Simulation summary

| formula | symmetry | method | result |
|---|---|---|---|
| Pt2Cd3 | P-3m1 | r²SCAN+rVV10 | crystal density 12.39 g/cm³; decomposition energy ΔE_d (compound minus competing phases) 54 meV per atom; cohesion energy 3.56 eV/atom; DOS(E_F) 0.35 per eV per atom |
| Rb2PdF4 | C2/m | r²SCAN+rVV10 | crystal density 4.44 g/cm³; decomposition energy ΔE_d (compound minus competing phases) -3 meV per atom; cohesion energy 3.77 eV/atom |
| AcH3 | Fm-3m | r²SCAN+rVV10 | crystal density 7.86 g/cm³; decomposition energy ΔE_d (compound minus competing phases) -51 meV per atom; cohesion energy 3.41 eV/atom |
| Cs2Mg2(SO4)3 | P213 | r2SCAN | crystal density 3.83 g/cm³; decomposition energy ΔE_d (compound minus competing phases) -18 meV per atom; cohesion energy 4.60 eV/atom |
| CsCl-type LuRh | - | r²SCAN+rVV10 | crystal density 12.63 g/cm³; cohesion energy 6.23 eV/atom; DOS(E_F) 0.31 per eV per atom |
| Pr2FeAl4Si2 | I4/mmm | LDA | crystal density 4.99 g/cm³; DOS(E_F) 0.61 per eV per atom |
| LaRuSi3 | I4mm | r2SCAN | crystal density 5.95 g/cm³; decomposition energy ΔE_d (compound minus competing phases) 3 meV per atom; cohesion energy 5.57 eV/atom; DOS(E_F) 0.36 per eV per atom |
| Ba3AlSnF5 | R-3m | r2SCAN | crystal density 4.80 g/cm³; cohesion energy 4.93 eV/atom |